First-principles data

1. zincblende CGe [F4̄3m, cubic]: PET-OMat-S (machine-learned potential) atomic volume 12.2 Å³/atom
2. 1T-NbS2 [P-3m1], neutral Nb vacancy, under +1% of biaxial strain in the (0001) plane, 27-atom cell, Nb-rich: PBE (remark: doubtful: it includes the strain energy of another functional's geometry) defect formation enthalpy ΔH_f 4.06 eV
3. hcp Ag [P63/mmc], (10-10) surface, 9.9 Å film: SCC-DFTB (tight binding) surface energy σ 1.09 J/m²; vs lab value: Ag (Fm-3m): mean surface energy 1.14 J/m² (crystal-vapour)
4. C₂MoNb [P3̄m1, trigonal], V_Nb[0], 36-atom cell, from the pure elements: r2SCAN+rVV10 (remark: doubtful: it includes the strain energy of another functional's geometry) defect formation enthalpy ΔH_f 4.54 eV
5. zincblende SZn [F4̄3m, cubic], Znᵢ[0], 32-atom cell, S-rich: LDA defect formation enthalpy ΔH_f 5.72 eV
6. PbSe [Cmcm, orthorhombic], sheet, 3 layers: HSE06@PBE EA 3.33 eV; vs lab value: PbSe (Fm-3m): electron affinity 4.2 eV
7. CaHg [Cmmm, orthorhombic], Ga_Hg, under +1% of biaxial strain in the (110) plane, 1 in 16: vdW-DF-cx DOS within ~0.4 eV of E_F 0.591 states/eV per atom
8. AlAsGa₂P₂(010) surface [Cm, monoclinic], 3.9 Å film: PET-MAD-S 1.6 (machine-learned potential) surface energy σ 0.69 J/m²
9. HfN₃TiZr(010) surface [Imm2, orthorhombic], 6.7 Å film: PBE DOS within ~0.2 eV of E_F 0.372 states/eV per atom
10. Ga₄Ni₃(001) surface [C2/m, monoclinic], 13.9 Å film: PBE electron work function 4.34 eV
11. AlGaS₂Se [Cm, monoclinic]: rev-vdW-DF2 m_e* 0.60 m0
12. Ge₅SiTa₃ [C2, monoclinic]: PBE E_form -0.25 eV/atom